Calculated properties

At the r2SCAN+rVV10//rev-vdW-DF2 level, Mo(PhEt)2 adsorbed on Mo(111) (PhEt: ethylbenzene) (remark: the same calculation in rev-vdW-DF2 missed its lab check; some starts fell apart, so it may be short-lived) shows an adsorption energy (negative if bound) of -2.34 eV and a formation energy (against Mo(s), CH4(g) and H2(g)) of 16.14 eV.
At the r2SCAN+rVV10 level, 3-atom W cluster on the Al(111) surface (lowest-energy geometry found, no chemical reaction with the support) (remark: this method missed its lab check) shows a binding energy per atom against isolated adatoms (positive if bound) of 1.82 eV, an energy per atom relative to the bulk metal of 2.88 eV and a binding energy per atom against free atoms (positive if bound) of 5.47 eV.
According to PBE0-D3(BJ)//ωB97X-D3(BJ), the gas-phase dissociation MoCl2(OH) → MoCl2 + OH (remark: not checked against measurements) has a bond dissociation energy at 0 K of 4.18 eV.
At the LAK + Landauer transport level, Ta at the grain boundary of a Σ3 (112)[1-10] symmetric tilt bicrystal of fcc Cu (substitutional (Cu replaced), solute loading 6.39 atoms per nm²) (remark: the same calculation in r2SCAN missed its lab check on pure metals' clean boundaries; the solute changed the boundary's structure; may not be converged) shows a specific resistance added to the clean boundary's of 0.509 fΩ m², a specific resistance of 0.618 fΩ m², a mean electron reflection probability of 41.0 % and a Landauer conductance per area of 0.6636 ×10¹⁵ S/m².
According to BEEF-vdW on rescaled rev-vdW-DF2 geometries, a single Zn-for-Ta substitution 3.3 Å under the terminating Si plane of TaSi₂(10-12) (remark: the same calculation in rev-vdW-DF2 missed its lab check on pure metals) has a substitution energy (Zn taken from solid Zn, Ta returned to solid Ta) of 3.23 eV and a segregation energy (from the like site 4.2 Å deep, negative if this site is favored) of -0.52 eV.
According to r2SCAN + spin-orbit coupling + Boltzmann transport with a constant mean free path, La₂Ru₃Ge₅ (#72) (r2SCAN cell and atomic positions, with b > a > c) (remark: not checked against measurements) has a transverse orbital magnetoresistance Δρ/ρ (averaged over three axes, with field times mean free path at 100 T nm) of 6.1 %, a transverse orbital magnetoresistance Δρ/ρ (averaged over three axes, with field times mean free path at 1000 T nm) of 160 %, a longitudinal orbital magnetoresistance Δρ/ρ (averaged over three axes, with field times mean free path at 100 T nm) of 2.4 % and a longitudinal orbital magnetoresistance Δρ/ρ (averaged over three axes, with field times mean free path at 1000 T nm) of 27 %.
According to optB88-vdW//r2SCAN+rVV10, the reaction RuO4 → RuO3* + O* at a full inhibitor layer of acetic acid (bound by AcOH → C2H3O2* + ½ H2; 7.6 per nm²), less one molecule per cell, on clean Ru(0001) surface (1.57 nm² supercell) (remark: not checked against measurements; its electronic state is in doubt) has an activation barrier (from the adsorbed state) of 0.73 eV.
At the DD-PBE0 on HSE06 geometries level, a vacancy of O next to a vacancy of Zr in HfZrO4 (Pc) (polar orthorhombic phase, Hf and Zr in alternate (001) planes, charge -3, spin 1/2, on the O site with 1 Hf and 2 Zr at a mean 2.11 Å, about C1 symmetry, nucleus: Hf with 7 O at 2.04 to 2.25 Å, 6.07 Å from the atom with the most spin) shows a net spin on the atom (in its Voronoi cell) of 0.002 electrons.
At the HSE06//r2SCAN+rVV10 level, the removal of one surface atom as SiF4(g) on 4H-SiC(0001), with one H on each top Si atom, after replacing 6.1 H per nm² by F (0.98 nm² surface cell) (remark: not checked against measurements; an upper bound; on the hexagonally stacked one of this polytype's two terraces) shows a removal energy (at the easiest site found, with any ligands taken from the surface) of 8.82 eV.
At the rev-vdW-DF2 level, CHNC adsorbed on Sc/Si-terminated ScSi(010) (axes c < a < b) (remark: the program warned about an electronic state) shows a net Bader charge on the adsorbate of -1.48 e, a work function change on adsorption (one adsorbate per 1.16 nm²) of 0.55 eV and a highest harmonic wavenumber of the adsorbate of 2911 cm-1.
According to r2SCAN+rVV10 with PBEsol's Born charges and ε∞, perovskite SrHfO3 with 1 Ta for Hf and 1 N for O in 8 formula units (lowest arrangement found, stress-free, space group P1, pseudocubic axes a ≤ b ≤ c, single domain at 0 K and fixed strain) (remark: not checked against measurements; the cell is polar, so this may be a frozen ferroelectric's response) has a permittivity between fields of ±1 MV/cm (along a) of 31.0, a polarization induced by 1 MV/cm (along a, in the stiffer sense) of 2.66 μC/cm², an energy density stored at 1 MV/cm (along a, in the stiffer sense) of 1.32 J/cm³, a polarization induced by 1 MV/cm (along a, in the softer sense) of 2.66 μC/cm² and an energy density stored at 1 MV/cm (along a, in the softer sense) of 1.34 J/cm³.
At the LAK ΔSCF on r2SCAN geometries level, the nearest metal to an H on metal at an O vacancy holding one H (charge -1; with two electrons trapped on metals) in InGaZnO₄ in the amorphous state (remark: not checked against measurements; a learned potential made the glass; without the cell's charged background, about 0.2 eV higher per unit of positive charge; some sites may ionize in a larger cell; some sites include a lasting rearrangement of the glass; most sites are probably less stable than at charge +1) shows a core-level Zn 2p binding-energy shift (relative to its element's mean in the defect-free film, mean over 15 sites where that is Zn) of 0.13 eV, a core-level Zn 2p binding-energy shift (relative to its element's mean in the defect-free film, lowest of 15 sites where that is Zn) of -0.17 eV, a core-level Zn 2p binding-energy shift (relative to its element's mean in the defect-free film, highest of 15 sites where that is Zn) of 0.53 eV, a core-level Zn 2p binding-energy shift (relative to its element's mean in the defect-free film, mean over the 12 sites where it's bonded to 3 O and 1 H) of 0.13 eV and a core-level Zn 2p binding-energy shift (relative to its element's mean in the defect-free film, mean over the 3 sites where it's bonded to 4 O and 1 H) of 0.10 eV.
According to ωB97M-V//r2SCAN+rVV10, the reaction Mn* + NH3(g) → Mn(NH3)* at a top Mn atom (originally bonded to 5 Cl) on MnCl₂(10-14) (1.58 nm² surface cell) (remark: not checked against measurements) has a reaction energy of the ligand's uptake of -1.08 eV.
According to r2SCAN meta-GGA, an In atom (bonded to 6 O; 3.18 Å from the defect) at interstitial H (charge -1; as H on metal; nearest metals In at 1.8 Å, Zn at 2.3 Å, Zn at 2.6 Å, Zn at 2.7 Å and In at 3.2 Å) in non-crystalline In-Zn oxide of metal composition In:Zn = 1:1 (remark: not checked against measurements; a learned potential made the glass; usually not the lowest form at this charge; without the cell's charged background, about 0.2 eV higher per unit of positive charge; with the core hole its sign may differ) has an initial-state In 1s binding-energy shift (relative to its element's mean in the defect-free film) of -0.42 eV and an initial-state In 1s binding-energy shift (relative to the same atom without the defect) of 0.21 eV.
According to HSE06-D3(BJ)//r2SCAN+rVV10, the etch step (*Ge)3GeH + HCl(g) → (*Ge)3GeCl + H2(g) (HCl replacing H) on H-Ge(111) surface with each top Ge atom singly terminated (1.25 nm² surface cell) (remark: its k-points omit Γ, so the gap may be too wide) has a lowest unoccupied level of the slab (after the step, with any gaseous product gone, relative to vacuum) of -3.36 eV.
According to scalar-relativistic MP2, an isolated pair of neutral Cl and Ir atoms (lowest electronic state found, relative to the separate atoms) (remark: not checked against measurements) has an interaction energy (0.4 Å apart) of 3532.9 eV, an interaction energy (0.45 Å apart) of 2490.8 eV, an interaction energy (0.5 Å apart) of 1793.1 eV, an interaction energy (0.6 Å apart) of 993.0 eV, an interaction energy (0.7 Å apart) of 585.8 eV and an interaction energy (0.8 Å apart) of 353.4 eV.
At the ωB97M-V//ωB97X-D3(BJ) level, the gas-phase dissociative electron attachment e⁻ + Ti(NH2) → Ti⁻ + NH2 (remark: not checked against measurements) shows a thermochemical threshold energy at 0 K of 3.21 eV.
At the HSE06 + Boltzmann transport with a constant relaxation time level, BaZnSi (P63/mmc) (r2SCAN structure) (remark: the same calculation in r2SCAN missed its lab check on Hall coefficients for a constant mean free path; the mean Hall coefficient's sign depends on the scattering that is assumed; so anisotropic that a polycrystal's value can lie far from the mean) shows an ordinary weak-field Hall coefficient at 295 K (negative if electron-like) (field along a) of -13.6 ×10⁻¹⁰ m³/C, an ordinary weak-field Hall coefficient at 295 K (negative if electron-like) (field along c) of 64.5 ×10⁻¹⁰ m³/C and an ordinary weak-field Hall coefficient at 295 K (negative if electron-like) (averaged over directions) of 12.4 ×10⁻¹⁰ m³/C.
According to GGA-PBEsol, SrAu2Sn2 (P4/nmm) (r2SCAN structure) has a mean Fermi velocity of 8.28 ×10⁵ m/s.
According to binary-encounter-Bethe (BEB) theory on Hartree-Fock orbitals with an ωB97M-V threshold, gaseous GeMe3(OH) (name: hydroxytrimethylgermane) (remark: not checked against measurements) has a peak total electron-impact ionization cross section of 13.6 Å² and an electron energy at the peak of the ionization cross section of 76 eV.
At the PBEsol + transition-state theory with r2SCAN vibrations level, a Cu vacancy defect in Cu₃Al (#59) (with b the longer of the a and b axes) (remark: the same calculation in r2SCAN missed its lab check on diffusion in compounds) shows a log10 of the defect's own diffusion coefficient in cm²/s at 300 °C (along a) of -9.5.
At the r2SCAN on r2SCAN+rVV10 geometries level, a Ta atom (bonded to 5 N) of intact adsorbed Ta(NMe2)5 on clean Si(100)-p(2×2) surface with asymmetric dimers (0.85 nm⁻² coverage) (remark: partly dissociated, with a bond stretched by over 18%; at best metastable, as a reacted form is lower) shows a Bader charge of Ta (ground state) of 2.46 e.
According to ωB97M(2) with measured sublimation enthalpies and rev-vdW-DF2's formation energy of the solid, the reaction NiCl2(g) + SiH3Cl(g) → NiSi(s) + Cl2(g) + H2(g) + HCl(g) (remark: the same calculation in ωB97M-V missed its lab check) has a reaction enthalpy at 298 K of 0.50 eV.
At the PBEsol on HSE06 geometries level, a Hf vacancy defect in zircon-type hafnium orthosilicate (charge +1, spin 1/2, about C1 symmetry, nucleus: Si with 4 O at 1.60 to 1.70 Å, 1.7 Å from the atom with the most spin) (remark: the state is in doubt; the isotropic part lacks core polarization) shows an isotropic ²⁹Si hyperfine coupling a of 27.1 MHz and an axial ²⁹Si hyperfine coupling b (A∥ = a + 2b) of -0.64 MHz.